First-principles data

rev-vdW-DF2//r²SCAN+rVV10 predicts that the reaction O-[C4H12NSi]* + Hf(OiPr)4 → O-Hf(OiPr)3* + [C4H12NSi]OiPr (Hf(OiPr)4 = tetraisopropoxohafnium) at a full inhibitor layer of bis(dimethylamino)dimethylsilane (bound by SiMe2(NMe2)2 + H* → SiC4H12N* + C2H7N; 1.7 per nm²), less one molecule per cell, on amorphous HfO₂ surface with an OH density of 6.7 nm⁻² (1.19 nm² supercell) (remark: not checked against measurements; crowded by its periodic images; one patch of a glass that a learned potential made) has an E_TS − E_IS, with the adsorbed state as initial state (IS) of 1.47 eV. optB88-vdW//r²SCAN+rVV10 predicts that the reaction SiMe2(nOct)(NMe2) → SiMe2(nOct)* + NMe2* (SiMe2(nOct)(NMe2) = (dimethylamino)dimethyl(octyl)silane) on clean (100)-oriented TiN surface (1.78 nm² supercell) (remark: r2SCAN+rVV10 missed its lab check on barriers; crowded by its periodic images) has an E_TS − E_IS, with the adsorbed state as initial state (IS) of 1.57 eV.